Simulation summary

r²SCAN gives tetragonal Ti-Ir-Al compound TiIrAl2(100) surface (I-4m2) (film thickness 7.8 Å) an E_vac − EF of 4.34 eV. DFT-LDA gives a two-dimensional crystal of monoclinic ordered MoSe0.5Te1.5 (Pm) (3 ML) a near-Fermi-level density of states (DOS, window half-width ≈ 0.2 eV) of 0.293 states/eV per atom. B3PW91 gives monoclinic magnesium indium tin oxide Mg3In2SnO8 (Cm) a calculated widest DOS gap near the Fermi level EF of 3.305 eV and a calculated E_gap (HOMO-LUMO) of 3.305 eV. GGA-PBEsol predicts that Mn2Ni10AlGa3 (Amm2) has a formation enthalpy of -0.27 eV/atom. MACE-MPA-0 (machine-learned potential) predicts that the point defect Ta_Pt (site 1 of 2) in trigonal vanadium platinum sulfide VPt3S8 (P-3m1) (1/9 substitution) (remark: doubtful: it includes the strain energy of another functional's geometry) has a ΔE_sub of -1.64 eV. rev-vdW-DF2 predicts that monoclinic iridium indium oxide IrInO4 (P2/c) has a near-Fermi-level density of states (DOS, window half-width ≈ 0.4 eV) of 0.714 states/eV per atom. BLYP predicts that the point defect P_O (site 2 of 3) in monoclinic ruthenium oxide Ru2O5 (C2/c) (1/20 substitution) has a near-Fermi-level density of states (DOS, window half-width ≈ 0.4 eV) of 0.638 states/eV per atom. r²SCAN predicts that the point defect P_O (site 2 of 2) in trirutile-type MgBi2O6 (1/24 substitution) (remark: doubtful) has a net magnetic moment of the simulation cell (spin only) of 1 Bohr magnetons and a largest atomic spin magnetic moment of 0.111 Bohr magnetons. MVS predicts that the (010) surface of Sr2FeO3 (Immm) (7.6 Å film) has an electron affinity of 1.68 eV. vdW-DF-cx gives a vanadium atom occupying an Ir lattice site (site 2 of 2) in orthorhombic Ta-Ir compound TaIr (Pmma) (16.7% V doping) a near-Fermi-level density of states (DOS, window half-width ≈ 0.4 eV) of 0.731 states/eV per atom. r²SCAN predicts that tetragonal Pb4SnSe2Te3 (I4mm) has a calculated minimum direct band gap of 0.408 eV. MS-B86bl predicts that CuAu-type NbIr(101) surface (film thickness 4.6 Å) (remark: doubtful: the cells may differ in a second way, such as a distortion that only some of them made, so their differences needn't come from the stated change) has an E_vac − EF of 4.15 eV.